Ti2Co3Si (P63/mmc), Hf substituting for Ti, 1 in 12 by SevenNet-l3i5 (machine-learned potential) → substitution energy -0.06 eV
WTa₇C₄ (No. 6), vanadium substitutional on tantalum (site 5 of 7), 1 in 14 by r²SCAN → substitution energy 0.39 eV
Sr2CuNi3Sb4 (C222), Co substituting for Ni (5-fold site), 1 in 9 by r²SCAN → substitution energy 0.66 eV
SbP₅ (No. 8), As_P center (site 2 of 5), 1 in 30 by rVV10 → substitution energy 0.01 eV
Ga₂In₅Te₅Se₂ (No. 8), Al_In center (site 4 of 5), 1 in 15 by PET-MAD-S 1.6 (machine-learned potential) → substitution energy 0.04 eV
ullmannite-type BiIrSe, Sn_Bi center, 1 in 8 by MACE-MPA-0 (machine-learned potential) → substitution energy -0.22 eV
SnZrScC (No. 187), P_C center, 1 in 8 by PBEsol → substitution energy -0.57 eV
Heusler Co₂FeGe, Ga_Fe center, 1 in 8 by MACE-MPA-0 (machine-learned potential) → substitution energy -0.13 eV